{"formula": "lithium copper silicide (Li7CuSi2)", "sg": "No. 62", "xc": "r2SCAN", "Cu 3d contribution to N(EF) in states per eV per Cu atom": 0.048, "Si 3p contribution to N(EF) in states per eV per Si atom": 0.30}
{"formula": "spinel trigermanium tetranitride", "xc": "r2SCAN", "energy separation between the two highest valence bands [eV]": 0.00}
{"formula": "CmCr2B6", "sg": "No. 71", "xc": "r2SCAN", "formation enthalpy with spin-orbit coupling [eV/atom]": -0.524, "DOS(EF) (with SOC) [per eV per atom]": 0.34}
{"formula": "Sr2CuO2F", "sg": "No. 166", "xc": "HSE06", "computed energy band gap [eV]": 3.83}
{"formula": "intermetallic Y5MgIn3", "sg": "No. 193", "xc": "r2SCAN", "maximum ρλ over the transport axes [×10⁻¹⁶ Ω m²]": 62.9, "charge-current spin polarization Pj [%]": 14}
{"formula": "intermetallic Ni5Pt4Cu", "sg": "No. 12", "xc": "r2SCAN", "computed energy band gap [eV]": 0.00}
{"formula": "intermetallic NiAu2Zn3", "sg": "No. 123", "xc": "r2SCAN", "modulus of rigidity [GPa]": 28.3, "Young modulus [GPa]": 79.7, "Poisson's coefficient ν": 0.41, "mass per unit volume [g/cm^3]": 12.6, "K [GPa]": 145, "universal anisotropy index A^U": 6.8}
{"formula": "intermetallic SrMg2Zn4", "sg": "No. 139", "xc": "r2SCAN", "density of states at the Fermi level [per eV per atom]": 0.23}
{"formula": "intermetallic Sr3Pd3Ga", "sg": "No. 12", "xc": "r2SCAN", "ħω_p [eV]": 2.67, "rms Fermi velocity ⟨v_F²⟩^(1/2) [×10⁵ m/s]": 4.02, "product of resistivity and mean free path [×10⁻¹⁶ Ω m²]": 30.9, "lowest Drude plasma frequency [eV]": 1.97, "ħω_p (max) [eV]": 3.09, "figure of merit ρλ along the optimal transport axis [×10⁻¹⁶ Ω m²]": 24.5}
{"formula": "intermetallic Sc5Pd2", "sg": "No. 66", "xc": "r2SCAN", "mean atoms-in-molecules (AIM) basin volume for Sc [Å^3]": 14.8, "mean atoms-in-molecules (AIM) basin volume for Pd [Å^3]": 35.9}
{"formula": "KNaMoF6", "sg": "P-31c", "xc": "r²SCAN+U", "main component Vzz of the EFG tensor at K [×10²¹ V/m²]": -0.60, "K quadrupolar asymmetry parameter ηQ": 0.00, "magnitude of the K quadrupole coupling constant [MHz]": 0.873, "highest K NQR frequency [MHz]": 0.436, "main component Vzz of the EFG tensor at Na [×10²¹ V/m²]": 0.44, "Na quadrupolar asymmetry parameter ηQ": 0.00}
{"formula": "titanium niobium phosphide (TiNbP2)", "sg": "No. 164", "xc": "r2SCAN", "magnitude of the Nb quadrupole coupling constant [MHz]": 66.0, "highest Nb NQR frequency [MHz]": 11.0, "main component Vzz of the EFG tensor at P [×10²¹ V/m²]": 0.01}